{"compound": "GaCoF₆", "space_group": "R-3", "method": "GGA-PBEsol", "elastic constant C13 [GPa]": 30.51, "elastic constant C33 [GPa]": 118.2, "elastic constant C44 [GPa]": 57.05, "largest spin moment on one atom [μB]": 3.090, "Poisson's ratio (Hill average)": 0.089, "longitudinal speed of sound in a polycrystal [km/s]": 4.540}